crystal & case & method & remark & result \\
\hline
a-GeS2 & reaction S-S + HF → S-F + H-S of one molecule with one S-S bond, at one 2.05 Å bond picked for a low transition state and as typical, with the attacked S bonded to 1 S and 1 Ge, and the leaving S to 1 S and 1 Ge at an angle of 100° to the bond & PBE0-D3(BJ) on r2SCAN+rVV10 geometries & the same calculation in r2SCAN+rVV10 missed its lab check on reaction energies; a learned potential made the glass & reaction energy ΔE referenced to the isolated molecule and the bare glass, negative if favorable 1.37 eV \\
reaction CH2C(CH2)CH2O* + O* → CH2C(CH2)CHO* + OH* on the Ru(0001) surface & - & r2SCAN+rVV10//rev-vdW-DF2 & not checked against measurements & reaction energy relative to isolated adsorbed species, without coadsorbate interactions 0.44 eV \\
surface step SiH3SiH2SiH2(ads) → SiH2SiH2(ads) + SiH3(ads) on CsCl-structured RuSi(110) with mixed Ru/Si termination & - & RPBE//rev-vdW-DF2 & not checked against measurements; an adsorbate has partly split; a bond is so stretched that an adsorbate may be little more than its pieces & reaction energy relative to isolated adsorbed species, without coadsorbate interactions 0.02 eV \\
amorphous HfO2 with 6.7 OH per nm² & reaction O-[C3H9Si]* + Hf(MeCp)2Me2 → O-Hf(MeCp)2Me* + [C3H9Si]Me (Hf(MeCp)2Me2 = dimethylbis(methylcyclopentadienyl)hafnium) at a full inhibitor layer of (dimethylamino)trimethylsilane (bound by SiMe3(NMe2) + H* → SiC3H9* + C2H7N; 2.5 per nm²), less one molecule per cell,, 1.19 nm² cell & optB88-vdW//r2SCAN+rVV10 & not checked against measurements; one patch of a glass that a learned potential made & E(adsorbed products) − E(separated reactants) -0.11 eV; ΔE_r for non-interacting reactants going to non-interacting products -1.18 eV \\
reaction (Cp)* → cyclo[CCHCHCHCH]* + H* on Ni/Si-terminated NiSi(010) (axes b < a < c) & - & RPBE//rev-vdW-DF2 & not checked against measurements & reaction energy relative to isolated adsorbed species, without coadsorbate interactions 0.30 eV \\
scission of surface-bound CH3C(N)NC(CH2)CH2 into surface-bound CH2C(CH2)N and CH3CN on Cu(111) & - & rev-vdW-DF2 & not checked against measurements & reaction energy relative to isolated adsorbed species, without coadsorbate interactions 1.04 eV \\
surface reaction CH3OH_ads → CH3O_ads + H_ads on Mo(110) with 7.1 × 10¹⁴ cm⁻² of preadsorbed F & supercell area of 1.12 nm² & RPBE//rev-vdW-DF2 & not checked against measurements & reaction energy relative to isolated adsorbed species, without coadsorbate interactions -0.89 eV \\
amorphous MoO3 with 4.1 OH per nm² (a model of molybdenum's native oxide) & reaction O-H* + MoCl5 → O-MoCl4* + HCl at a full inhibitor layer of ethanol (bound by EtOH + OH* → C2H5O* + H2O; 3.4 per nm²), less one molecule per cell,, 1.46 nm² cell & r2SCAN+rVV10 & not checked against measurements; one patch of a glass that a learned potential made; the separated products may be too high & ΔE_r for non-interacting reactants going to non-interacting products -0.75 eV \\